When TlIrTe2 (P-3m1) is calculated with r2SCAN meta-GGA, the lowest q = 0 optical phonon frequency ν_opt (minus sign if imaginary) is 33.27 cm^-1. We ran DFT-LDA on laitakarite (Bi4Se2S) (at 1.5 GPa) and found that its lowest q = 0 optical phonon frequency ν_opt (minus sign if imaginary) is 33.53 cm^-1.